Simulation summary

| Compound | Symmetry | Case | Method | Remark | Heat of solution with respect to the pure elemental solute [eV] |
|---|---|---|---|---|---|
| ε-Fe2N-type ditungsten carbide | - | dilute Si solute | r²SCAN | it replaces W; with a chemical potential of 0.0 eV for the replaced atom | 1.95 |
| rock-salt vanadium nitride | Fm3̄m | dilute P solute | r²SCAN | it replaces V; with a chemical potential of -1.42 eV for the replaced atom | 2.05 |
| Mg17Al12 | I-43m | dilute Sc solute | r²SCAN | it replaces Mg; with a chemical potential of -0.03 eV for the replaced atom | -1.39 |
| ZrSi2 | Cmcm | dilute C solute on Si's site | r²SCAN | with a chemical potential of -0.01 eV for the replaced atom | 2.05 |
| C54 titanium disilicide | Fddd | dilute La solute | r²SCAN | it replaces Ti; with a chemical potential of -1.59 eV for the replaced atom | 3.21 |
| β1-Cu₃Al | Fm3̄m | dilute Si solute | r²SCAN | it replaces Al; with a chemical potential of -0.61 eV for the replaced atom | -0.04 |
| L12 Ni₃Pt | - | dilute Cr solute | r²SCAN | it replaces Ni; with a chemical potential of -0.05 eV for the replaced atom | -0.15 |
| famatinite Cu₃SbS₄ | I4̄2m | dilute Se solute | r²SCAN | it replaces S; with a chemical potential of 0.0 eV for the replaced atom | 0.20 |
| Pt3Si | Pnma | dilute Fe solute | r²SCAN | it replaces Si; with a chemical potential of -2.41 eV for the replaced atom | -0.81 |
| Sc3S4 | C2/m | dilute Zr solute on Sc's site | r²SCAN | with a chemical potential of -2.62 eV for the replaced atom | -1.63 |
| TiSi | Cmcm | dilute Sb solute | r²SCAN | it replaces Si; with a chemical potential of -0.54 eV for the replaced atom | 1.50 |
| tetragonal SrNi₂P₂ | I4/mmm | dilute Cu solute | r²SCAN | it replaces Ni; with a chemical potential of -0.71 eV for the replaced atom | -0.02 |
| cubic Eu₃InO | Pm3̄m | dilute Te solute | r2SCAN+rVV10 | it replaces In; with a chemical potential of -1.59 eV for the replaced atom | -4.06 |
| hexagonal ditantalum nitride | P3̄1m | dilute La incorporated on the Ta sublattice (La_Ta) | r²SCAN | with a chemical potential of -0.39 eV for the replaced atom | 2.75 |
| pyrite-type silicon diphosphide | Pa3̄ | dilute Ru solute | r²SCAN | it replaces Si; with a chemical potential of -0.43 eV for the replaced atom | -1.90 |
| cubic CoNi₃Si₈ | Pm3̄m | dilute Ba solute | r²SCAN | it replaces Si; with a chemical potential of -0.21 eV for the replaced atom | 6.25 |